DFT results

CsSc3Th2Se6 [R-3m]; r2SCAN; density: 6.61 g/cm³; energy above competing phases: 38 meV/atom; cohesive energy: 5.09 eV/atom; states at Fermi level: 0.59 per eV per atom
AlAs2Sc [I-42d, no. 122]; HSE06+D3; volume: 25 Å³ per atom
YBi2ScO8 [P2/c]; r2SCAN+rVV10; bulk modulus: 115 GPa
ordered Mg0.5Cd0.5PS3 [C2, no. 5]; r2SCAN+rVV10; calculated band gap: 2.9 eV
As6CuGaMgSn3 [P2_1, no. 4]; r2SCAN+rVV10; bulk modulus: 59 GPa
Zr6Tc3Ni13Si7 [R3m]; r2SCAN; bulk modulus: 207 GPa
Si4TcV [Cmmm, no. 65], (100) face; r2SCAN; surface energy: 2.0 J/m²
AgAl2NaSe4 [I-4, no. 82], (101) face, against: water; HSE06, as a correction to r2SCAN+rVV10 (remark: from the mean of two faces 1.0 eV apart); ionisation energy by HSE06: 6.14 eV; electron affinity by HSE06: 3.30 eV
NiAs-type MgSe [P6_3/mmc, no. 194]; HSE06; calculated least direct gap: 3.42 eV; calculated band gap with spin-orbit coupling: 3.21 eV [experimental value: MgSe (zinc blende, F-43m): band gap 4.05 eV (300 K)]
CaLi3LuN4Si [C2/m, no. 12]; r2SCAN; shear modulus: 105 GPa; Young's modulus: 245 GPa
BeTe [P6_3mc, no. 186], interstitial hydrogen atom (H_i); r2SCAN+rVV10, against HSE06's band edges; defect's deepest level, from the nearer band edge: 0.73 eV; defect's donor level, below the conduction-band bottom: 2.15 eV; defect's acceptor level, above the valence-band top: 0.73 eV; formation energy of interstitial H⁺ at the valence-band top: 1.66 eV
BaO6SrTaY [Pc, no. 7]; r2SCAN; density: 6.71 g/cm³; energy above competing phases: 12 meV/atom; cohesive energy: 6.74 eV/atom
As5Lu3O12 [P1, no. 1]; HSE06; calculated band gap: 5.0 eV
AgAlTi [P2/m, no. 10], (001) face; r2SCAN; surface energy: 1.0 J/m²
CePd3S4 [Pm-3n, no. 223]; r2SCAN (remark: the magnetic order is undecided); largest atomic moment: 0.87 μB; magnetisation: 0.00 T; size of the spin polarisation at Fermi level: 0.00 %; lead of parallel spins over the best other order: -2 meV per magnetic atom
CaScO2 [R-3m]; r2SCAN; energy of formation: -3.1 eV per atom
Ca3Ni2O6 [R-3c, no. 167]; r2SCAN+U+rVV10; shear modulus: 85 GPa; Young's modulus: 214 GPa
Bi2WO6 [Aea2]; HSE06; calculated least direct gap: 3.32 eV
LaSiAsO6 [P312], (11-20) surface; r2SCAN; surface energy: 1.1 J/m²
CaF4Hg [P4/mmm, no. 123]; DD-RSH-CAM with spin-orbit coupling; calculated excess of the least direct gap over the band gap by DD-RSH-CAM: 0.00 eV
Cs2HgS4Sn [P-1, no. 2]; HSE06; calculated band gap: 3.1 eV
C3NTi4 [Pm-3m, no. 221]; r2SCAN; volume: 10 Å³ per atom
ordered Mg0.8Cd0.2Te [I-4, no. 82], silver dopant on a cadmium site (Ag_Cd); r2SCAN+rVV10, against HSE06's band edges; defect's acceptor level, above the valence-band top: 0.88 eV; defect's deepest level, from the nearer band edge: 0.88 eV; peak energy of the acceptor's emission: 1.84 eV; defect's classical barrier to capture: 3.61 eV
Pd7Se6 [Pm-3m]; r2SCAN; shear modulus: 37 GPa; Young's modulus: 100 GPa